Computed values

ZrSnPt<sub>2</sub>Se<sub>8</sub> [No. 6] by rev-vdW-DF2 => volume 23.7 Å³ per atom